{"formula": "dissociative (e,2e) reaction of gas-phase WOBr₄ leading to neutral WOBr₃ and the Br⁺ ion", "xc": "r²SCAN-D4//ωB97X-D3(BJ)", "remark": "not checked against measurements", "0 K thermochemical threshold energy [eV]": 14.18}
{"formula": "the gas-phase dissociative electron attachment e⁻ + SiCl2I2 → SiClI2⁻ + Cl", "xc": "PBE0-D3(BJ)//ωB97X-D3(BJ)", "remark": "not checked against measurements", "0 K thermochemical threshold energy [eV]": 1.25}
{"formula": "the gas-phase dissociative electron attachment e⁻ + ZrCl2 → ZrCl + Cl⁻", "xc": "r²SCAN-D4//ωB97X-D3(BJ)", "remark": "not checked against measurements; a ground state's spin is unsure", "0 K thermochemical threshold energy [eV]": 1.72}
{"formula": "reaction Hf(NH₂)₄(g) + e⁻ → Hf(NH₂)₃(g) + NH₂⁻(g)", "xc": "B2GP-PLYP-D3(BJ)//ωB97X-D3(BJ)", "remark": "not checked against measurements", "0 K thermochemical threshold energy [eV]": 3.95}
{"formula": "dissociative (e,2e) reaction of gas-phase WF₃Cl leading to neutral WF₂Cl and the F⁺ ion", "xc": "PBE0-D3(BJ)//ωB97X-D3(BJ)", "remark": "not checked against measurements; a ground state's spin is unsure", "0 K thermochemical threshold energy [eV]": 22.34}
{"formula": "loss of O⁻ from Mo(O)H on gas-phase electron attachment to leave neutral MoH", "xc": "B2GP-PLYP-D3(BJ)//ωB97X-D3(BJ)", "remark": "not checked against measurements", "0 K thermochemical threshold energy [eV]": 4.69}
{"formula": "the gas-phase dissociative electron attachment e⁻ + W(OMe)4 → W(OMe)3⁻ + OCH3", "xc": "ωB97M-V//ωB97X-D3(BJ)", "remark": "not checked against measurements", "0 K thermochemical threshold energy [eV]": 3.83}
{"formula": "gas-phase dissociative electron attachment e⁻ + InMe(OH) → InMe⁻ + OH", "xc": "CCSD(T)//ωB97X-D3(BJ)", "remark": "not checked against measurements", "0 K thermochemical threshold energy [eV]": 2.28}